Simulation summary

Task: estimate the PET-MAD-S 1.6 (machine-learned potential) result for NbTi3Si4 (space group Pmmm) ((100) in-plane biaxial strain of +1.5%).
Answer: volume per atom 15.1 Å3/atom

Q: What does PBE+D3(BJ) give for ordered AlSe0.75S0.25 (space group P3m1) (+0.5% uniaxial deformation along [11-20])?
A: The volume per atom is 23.8 Å3/atom.